{"compound": "monoclinic (P21/c) Hf0.5Zr0.5O2 with Si on 6.25% of the cation sites", "system": "clamped to the polar phase's (111) plane at -3% biaxial strain, in its own lowest orientation, one quasi-random Hf15Zr15Si2O64 cell", "method": "r2SCAN+rVV10", "remark": "the monoclinic phase is strongly distorted", "Z*(Si), mean [e]": 4.14, "Z*(Hf), mean [e]": 5.17, "Z*(Zr), mean [e]": 5.25, "Z*(O), mean [e]": -2.57}
{"compound": "polar orthorhombic (Pca21) ZrO2 with Si on 6.25% of the cation sites and Ce on 6.25% of the cation sites", "system": "fully relaxed, single Zr28Si2Ce2O64 SQS", "method": "r2SCAN+rVV10", "Z*(Si), mean [e]": 4.23, "Z*(Zr), mean [e]": 5.38, "Z*(Ce), mean [e]": 5.56, "Z*(O), mean [e]": -2.66}